First-principles data

formula	system	theory	remark	result
gas-phase abstraction SiH(N(CH3)2)3 + NH2 → SiH(N(CH2)(CH3))(N(CH3)2)2 + NH3	-	ωB97M-V//ωB97X-D3(BJ)	-	transmission coefficient κ (Eckart tunneling, highest TS, 100 °C) 2; transmission coefficient κ (Eckart tunneling, highest TS, 200 °C) 1.5; transmission coefficient κ (Eckart tunneling, highest TS, 300 °C) 1.3; transmission coefficient κ (Eckart tunneling, highest TS, 400 °C) 1.2
hydroxylated rutile SnO2(110) (4.7 terminal OH nm⁻², 4.7 bridging OH nm⁻²)	reaction O-H* + InMe2(dmp) → O-InMe(dmp)* + CH4 (first ligand exchange; dmp = 3-dimethylaminopropyl), in-plane supercell area 1.29 nm²	RPBE//r²SCAN+rVV10	r2SCAN+rVV10 missed its lab check on barriers; a barrierless path may exist; a higher saddle may lie on the way; other bonds change too; sensitive to the slab's thickness	activation energy with respect to the adsorbed reactant 0.81 eV; transition-state energy relative to the separated reactants 1.23 eV; energy barrier of the reverse surface reaction, from adsorbed products 1.85 eV; overall activation energy, largest rise from any state to a later one, with desorption included 1.23 eV